Formula; Theory; a-axis lattice constant [Å]; Crystal density [g/cc]; Average nearest-neighbor distance [Å]; Minimum pair distance r_min around Ti sites [Å]; experiment
β-titanium; DFT (PBE); 3.255; 4.610; 2.819; 2.819; a = 3.33 Å (β (bcc), high-temperature phase), density 4.4 g/cm³ (β, bcc, high-temperature phase)